| formula | case | theory | remark | effective coordination number averaged over Ca sites | average Ca–ligand distance in the first coordination shell [Å] | ⟨q_Bader⟩ of Ca [e] | distance from the O vacancy to the nearest Ca atom [Å] | mean bond-vector change far from the dopant atoms [Å] |
|---|---|---|---|---|---|---|---|---|
| m-ZrO2 (-111) slab in vacuum (P21/c, 6 cation layers) | bare slab, 1 Ca_Zr + 1 V_O per 44 Å² cell, Ca in the middle layers | r²SCAN+rVV10 | not checked against measurements | 5.9 | 2.291 | 1.58 | 1.98 | 0.05 |